| compound | space group | case | method | result | measured |
|---|---|---|---|---|---|
| gallium arsenide | - | (110) slab, 10.0 Å slab | PBE+SOC | valence band maximum below the vacuum level 4.80 eV | ionisation energy 5.56 eV (single crystal, (110) face, cleaved surface, photoelectric yield) |
| AcH2 | Fm-3m | N substituting for H, 1 in 32 | AM05 | density of states within about 0.4 eV of the Fermi energy 0.298 states/eV per atom | - |